DFT results

compound; space group; system; functional; remark; result
YSe2S; Cmcm; -; r²SCAN, from the optical spectrum; -; free-carrier plasma frequency ωp 7.11 eV
Sr2YSbO6; Fm-3m, no. 225; -; r2SCAN meta-GGA; -; volume per atom 14.3 Å3/atom
Cd2Al3O6; I-43m; -; r2SCAN meta-GGA; -; magnetic moment 0.00 μ_B/atom
CaLu3Pd4; Im-3m; -; r²SCAN, from the optical spectrum; -; free-carrier plasma frequency ωp 6.28 eV
K3Cu4Se4 (potassium copper selenide); P-6m2, no. 187; -; r²SCAN+rVV10; -; magnetic moment 0.00 μ_B/atom
Li2CaTiO4; I-42m; -; r²SCAN, for one domain at 0 K; -; absolute c-axis piezoelectric strain coefficient d33 0.0 pC/N
Ca2Tl5Bi intermetallic; I4/mmm, no. 139; -; r2SCAN meta-GGA; -; calculated band-gap energy 0.00 eV
MgTi2O3; R-3m; temperature: 300; Boltzmann equation in PET-OMAD (on a structure that the potential relaxed and DFT didn't); -; "orientationally averaged κph at T = 300 K from the BTE with MLIP force constants 24.10 W/(m·K); lattice thermal conductivity along the most conductive direction at 300 K from the Boltzmann transport equation with a machine-learned potential 28.80 W/(m·K); lattice contribution to the thermal conductivity at 300 K, minimized over direction (Boltzmann equation, ML interatomic potential) 14.7 W/(m·K); MLIP-based Boltzmann-transport lattice thermal conductivity anisotropy (highest/lowest direction) at 300 K 1.96; direction-averaged LTC in the isotopically pure limit at 300 K (MLP-based phonon BTE) 26.50 W/(m·K); mean ratio of phonon linewidth to phonon frequency at 300 K from the Boltzmann equation with MLIP force constants 0.6 %"
YNiBN; P4/nmm, no. 129; -; r²SCAN, for the best-conducting or the mean polarisation; above a zero of ε1 at 1.75 eV that is too damped to count; energy ħω_pl of the lowest plasma resonance (highest-conductivity or mean polarisation) 15.94 eV
Mg3(BO3)F3; P6_3/m, no. 176; -; GW (G0W0 from r²SCAN); -; calculated band-gap energy 9.64 eV
CaIr2B2 (calcium iridium boride); Fddd, no. 70; -; r2SCAN meta-GGA; -; calculated band-gap energy 0.00 eV
half-Heusler MgCuBi; F-43m; -; r2SCAN meta-GGA; -; magnetic moment 0.00 μ_B/atom